Calculated properties

With r²SCAN, we obtain for Gd2Si2O7 [P41212] a ΔE_f of -3.43 eV per atom.
Calculations on rhombohedral SnAs3 (tin arsenide) [R-3m, rhombohedral] with r2SCAN+rVV10 yield a ΔE_f of -0.06 eV per atom.
Calculations on orthorhombic NiAs (nickel arsenide) [Cmcm, orthorhombic] with r²SCAN yield a ΔE_f of -0.18 eV per atom. In experiments on NiAs (hexagonal, P63/mmc), the formation enthalpy is -72 kJ/mol, or -0.373 eV/atom (298 K).
Calculations on tetragonal HfZnSi (hafnium zinc silicide) [I4/mmm, tetragonal] with DFT-LDA yield a ΔE_f of -0.54 eV per atom.
With r2SCAN+rVV10, we obtain for trigonal PbGeTeO6 [P312, trigonal] a ΔE_f of -1.50 eV per atom.
Calculations on LaSiN2 [Cmce] with r²SCAN yield a ΔE_f of -1.25 eV per atom.
With r²SCAN, we obtain for rhombohedral Ag3Ti4S8 (silver titanium sulfide) [R3m, rhombohedral] a ΔE_f of -1.16 eV per atom.
Calculations on monoclinic Ba2NdTaO6 (barium neodymium tantalum oxide) [C2/m, monoclinic] with r²SCAN yield a ΔE_f of -3.37 eV per atom.